Simulation summary

1. β-trisilicon tetranitride (#176), (V_Si–Hᵢ) defect complex, spin magnetic moments of 0 and 1 μB in charge states +1 and 0, respectively, metastable in charge state 0: DD-r2SCAN (remark: the same atoms are lower as another defect) mass-weighted displacement ΔQ between the charge states (+1/0) 1.65 amu^½ Å, largest displacement of an atom between the charge states (+1/0) 0.31 Å
2. HfO2 (Pca21), F on O's site next to Sc on Hf's site, charge -1, spin 1/2, on the O site with 3 Hf at a mean 2.10 Å, about C1 symmetry: DD-PBE0 on HSE06 geometries (remark: this charge is never the stable one; the electron may be partly the host's own) net spin on all the F atoms 0.08 electrons, net spin on all the Hf atoms 0.61 electrons, net spin on all the O atoms 0.31 electrons, net spin on all the Sc atoms 0.01 electrons
3. α-quartz SiO2 (P3221), N on O's site next to N on O's site, in its lowest form at each charge: DFT-HSE06 (remark: the supercell may bias an open shell's anisotropy; depends on the cell's size; not checked against measurements) lowest principal value of the elastic dipole (positive if it expands the crystal) (charge +1, Fermi level at the valence band top) -16.6 eV, middle principal value of the elastic dipole (positive if it expands the crystal) (charge +1, Fermi level at the valence band top) -8.8 eV, highest principal value of the elastic dipole (positive if it expands the crystal) (charge +1, Fermi level at the valence band top) 2.2 eV
4. the gas-phase abstraction Nb((CH3)3CN)(N(CH3)2)3 + CH3 → Nb((CH3)3CN)(CH3NCH2)(N(CH3)2)2 + CH4: r2SCAN-D4//ωB97X-D3(BJ) (remark: the same calculation in ωB97M-V missed its lab check on activation energies) activation enthalpy at 298 K (from separated reactants, doublet path) 15.5 kJ/mol
5. otherwise H-terminated Si(110), band of the Si-H stretch of SiH bonded to three Si (4 modes per cell) beside the reacting site before the step BCl3(g) → BCl2* + Cl* (at two bonded surface atoms (bare Si and bare Si)), cell area 1.3 nm²: DFT-PBEsol (remark: not checked against measurements) infrared intensity (per cell, field normal to the surface) 30 km/mol
6. hydroxylated α-Al2O3(0001), with 15.3 bridging OH per nm², N atom (bonded to 3 C and Al) of intact adsorbed AlH3(NEtMe2), coverage 0.73 per nm²: r2SCAN ΔSCF on r2SCAN+rVV10 geometries (remark: its lab check passed, but had no case like this) core-level N 1s binding energy (from the vacuum level of the adsorbate-free surface, calibrated to one measured line) 404.71 eV
7. reaction MoH2Cp2* → MoHCp2* + H* on Si-terminated tetragonal MoSi2(112) precovered with 6.1 Cl per nm², surface cell area 1.65 nm²: harmonic transition-state theory on r2SCAN+rVV10//rev-vdW-DF2 (remark: the same calculation in rev-vdW-DF2 missed its lab check on clean surfaces' barriers; the surface itself rearranges; includes a transfer of charge that depends on the cell, and is probably overstated; the layer rearranges into a higher form than its reference, and a lower one may exist; the search may have missed a lower arrangement of the layer; may include a further rebuilding of the surface; getting through the layer probably has a higher barrier; may be too fast, as any rise to the separated fragments isn't counted) log10 of the forward rate constant in s⁻¹ (200 °C) 8.1, log10 of the forward rate constant in s⁻¹ (300 °C) 8.8, log10 of the forward rate constant in s⁻¹ (400 °C) 9.2
8. bare GaAs(110), neutral Sn atom on Ga's site, 1.35 nm² surface cell: r2SCAN+rVV10 (remark: this method missed its lab check) segregation energy from the sixth atomic layer to the top atomic layer (negative if favourable) -1.17 eV, segregation energy from the sixth atomic layer to the second atomic layer (negative if favourable) -0.45 eV, segregation energy from the sixth atomic layer to the third atomic layer (negative if favourable) -0.28 eV, segregation energy from the sixth atomic layer to the fourth atomic layer (negative if favourable) -0.18 eV